Computed values

rev-vdW-DF2 predicts that the reaction Ir(acac)3* → Ir(CH3C(O)CC(CH3)O)(acac)2* + H* on Ir(211) precovered with 2.2 Si per nm² (1.82 nm² cell, acac: acetylacetonate) (remark: the barrier may be far too high, as the path may not begin at the reactant's lowest pose) has a C-H distance in the transition state (breaking bond) of 1.40 Å, a magnitude of the transition state's imaginary frequency (rigid slab) of 668 cm-1, a net Bader charge on the adsorbate in the transition state of -0.80 e and a zero-point correction to the forward barrier of -0.18 eV.

rev-vdW-DF2 predicts that the decomposition of HCHO* into HCO* and H* over Ru(0001) with MeCp preadsorbed at 1.9 × 10¹⁴ cm⁻² (1.59 nm² of surface per periodic cell) has a C-H distance in the transition state (breaking bond) of 1.56 Å, a magnitude of the transition state's imaginary frequency (rigid slab) of 689 cm-1, a net Bader charge on the adsorbate in the transition state of -0.70 e and a zero-point correction to the forward barrier of -0.06 eV.